A copper atom occupying a silicon lattice site in C40 tungsten silicide (1 in 18) was studied in LDA, where its calculated highest occupied to lowest unoccupied eigenvalue gap equals 0.000 eV.
A ruthenium atom occupying an indium lattice site (site 3 of 4) in orthorhombic In4AlP4As (Imm2) (1 in 20) was studied in DD-r²SCANH, where its calculated highest occupied to lowest unoccupied eigenvalue gap equals 0.720 eV, its total spin magnetic moment of the cell equals 1 μ_B and its maximum spin magnetic moment on a single atom equals 0.485 μ_B.
Within r²SCAN0, a barium atom occupying a cesium lattice site in elpasolite Cs2NaCeCl6 (1 in 8) is found to have a calculated highest occupied to lowest unoccupied eigenvalue gap of 0.714 eV, a total spin magnetic moment of the cell of 5 μ_B and a maximum spin magnetic moment on a single atom of 1.062 μ_B.
Within DD-r²SCANH, a europium atom occupying a lanthanum lattice site in hexagonal lanthanum(III) oxide (P-3m1) (1 in 18) is found to have a calculated highest occupied to lowest unoccupied eigenvalue gap of 4.381 eV, a total spin magnetic moment of the cell of 6 μ_B and a maximum spin magnetic moment on a single atom of 5.981 μ_B.